DFT results

| crystal | symmetry | case | theory | work function [eV] |
|---|---|---|---|---|
| C2 Nb3 | R$\bar{3}$m | (01$\bar{1}$8) surface | r2SCAN | 3.59 |
| In1 Nb12 Sn3 | Pmmm | (112) surface | PBEsol | 3.97 |
| BaAuSn3 | I4mm | (100) surface | LDA | 3.92 |
| Sc5Ge4 | Pnma | (101) surface | r2SCAN+rVV10 | 4.18 |
| Y4Zn3In | R-3m | (01-15) surface | r2SCAN | 3.48 |
| V1 W1 Zr1 | Imma | (013) surface | r2SCAN | 3.80 |
| Li4MgHg | P21/m | (013) surface | r2SCAN | 3.46 |
| Nb2 Rh1 Zr2 | I4/mmm | (103) surface | r2SCAN | 3.70 |
| As1 Sb2 Te1 | R$\bar{3}$m | (11$\bar{2}$6) surface | r2SCAN+rVV10 | 4.43 |
| Cu1 La1 Sb2 | P4/nmm | (102) surface | r2SCAN+rVV10 | 3.86 |
| La1 Mg3 Rh1 | P2$_1$/m | (011) surface | r2SCAN | 2.98 |
| Ta5Nb5Mo2 | C2/m | (311) surface | r2SCAN | 4.66 |
| C3 Hf1 Nb2 | P$\bar{3}$m1 | (10$\bar{1}$2) surface | r2SCAN+rVV10 | 3.57 |
| Bi3 In1 Pd12 | P4/mmm | (114) surface | r2SCAN | 4.53 |
| Hf1 N3 Zr5 | Cmmm | (100) surface | r2SCAN | 3.33 |
| B1 W2 | I4/mcm | (103) surface | RPBE | 4.51 |
| Ga1 Ir1 V6 | Pm$\bar{3}$ | (201) surface | r2SCAN | 4.44 |
| tetragonal GdSi$_2$ | - | (103) surface | r2SCAN | 4.32 |
| Al1 Si1 Y1 | Cmcm | (001) surface | r2SCAN | 3.99 |
| TaP2 | C2/m | (110) surface | r2SCAN | 5.19 |
| B1 Pd6 | C2/c | (13$\bar{3}$) surface | r2SCAN | 5.05 |
| Zn2 Zr13 | P$\bar{1}$ | ($\bar{1}$11) surface | r2SCAN | 3.78 |
| In3 Rh4 Sc1 | I4/mmm | (116) surface | LDA | 4.56 |
| Ge2 Ta1 Th1 | Pnma | (011) surface | r2SCAN+rVV10 | 3.26 |